Q: What does HSE06 give for In incorporated on the Al sublattice in rhombohedral Ca2PdAl3 (R-3m, No. 166) (1 out of 12)?
A: The density of states within about 0.4 eV of the Fermi level is 0.395 states/eV per atom.

Task: estimate the WC result for Ag incorporated on the Ge sublattice in thortveitite-type Sc2Ge2O7 (1 out of 6) (remark: doubtful: it includes the strain energy of another functional's geometry).
Answer: substitution energy 6.87 eV